Crystal & Space group & System & Method & Remark & Result \\
\hline
Si(SiH$_3$)$_2$F-H + OH⁻ + N(CH$_3$)$_4$⁺ (aq), Si-H bond cleavage (Si cluster) & - & explicit solvation by 3 extra waters, 1 molar etchant in preassociated form, associative channel & r2SCAN-D4/SMD//B3LYP-D4 & this method missed its lab check & free energy ΔG of the reaction intermediate referenced to infinitely separated reactants (adduct, 25 °C) -20.6 kJ/mol; ΔG‡ of TS2 measured from the separated reactants at 25 °C (Si–H scission and 2 H transfers) 10.1 kJ/mol; Gibbs free energy change from the separated reactants to the product complex at 25 °C -101.2 kJ/mol \\
densified a-SiO$_2$ & - & reaction Si-O + H2 → Si-H + H-O of one molecule with one Si-O bond, local geometry of one site selected for a low transition state: Si–O 1.65 Å, Si–O–Si 124°, 4 O nearest neighbours at the attacked Si, 2 Si at the leaving O & r2SCAN+rVV10 & the glass is a bond-switching model & calculated band gap at Γ of the host cell before the molecule is added 6.13 eV; calculated E$_g$(Γ) of the cell in the reactant complex 6.20 eV; calculated transition-state band gap at Γ 5.86 eV; calculated zone-center band gap of the reacted supercell 5.90 eV \\
the L10 TiAl(101) / 7.2 O atoms per nm² / L10 TiAl(101) junction & - & listed from the bottom up, close-packed rows parallel, the two leads aligned & r²SCAN & an idealized interface & Bader charge transfer per unit area, O (positive when the O donates electrons) -11.6 e/nm² \\
amorphous Ga2O3 & - & O atom (bonded to 3 Ga; 2.92 Å from the defect) at an O vacancy (charge +2; the missing O was bonded to 3 Ga; nearest metals Ga at 1.9 Å, Ga at 2.2 Å, Ga at 2.9 Å, Ga at 3.0 Å and Ga at 3.2 Å) & r²SCAN & such values missed their lab check; a learned potential made the glass; includes a lasting rearrangement of the glass & ¹⁷O quadrupole coupling constant (C_Q) 5.70 MHz; quadrupolar asymmetry 0.62 \\
cubic Nb$_3$Al & Pm-3n & isolated 1.5 nm thick (100) slab, 11-layer slab, Al/Nb-terminated on both sides & r²SCAN & magnetic here, unlike the bulk, perhaps spuriously; functionals differ widely on its moments & largest local magnetic moment on any atom 0.15 μ_B; min. on-site moment μ$_{min}$ (negative if antiparallel to μ$_{max}$) -0.05 μ_B; net magnetic moment per 23-atom cell (sum of atomic moments) 0.15 μ_B \\
amorphous phase of In-Ga-Zn-O with 3:1:2 cation stoichiometry & - & O atom (bonded to 3 In and 1 Zn; 3.16 Å from the defect) at an O vacancy with one H 3.6 Å away (charge -1; as H on metal; the missing O was bonded to 3 In and 1 Ga; the metals nearest to the vacant site are Zn at 1.5 Å, Ga at 1.6 Å, In at 2.5 Å, Zn at 2.8 Å and Zn at 3.5 Å) & HSE06 on r2SCAN geometries & such values missed their lab check; a learned potential made the glass; it may ionize in a larger cell; metals trap two of the electrons, and in HSE06 such forms are almost never as stable as charge +1 & ¹⁷O quadrupole coupling constant (C_Q) -2.20 MHz \\
AlN(10-10) with OH and H coadsorbed one per site on all first-layer Al and N atoms respectively & - & band of the O-H stretch of OH bonded to Al (one mode per cell) at the reacting site after the step O-H* + MoO2Cl2 → O-MoO2Cl* + HCl, computational cell 0.9 nm² in area & r2SCAN+rVV10 & the product may have lower forms & ν̃_harm 3829 cm^-1; Morse-estimated fundamental ν$_{01}$ 3642 cm^-1; harmonic frequency of the deuterated isotopologue (D replacing H) 2789 cm^-1 \\
zinc-blende ZnSe & - & $\mathrm{Se_{Zn}}$ center, charge 0, atom: Zn with 4 Se at 2.37 to 2.49 Å, 4.7 Å from the defect & HSE06 ΔSCF on r2SCAN geometries & such values missed their lab check, which had only other elements & Zn 2p core-level shift (CLS) referenced to the ideal bulk crystal -0.26 eV \\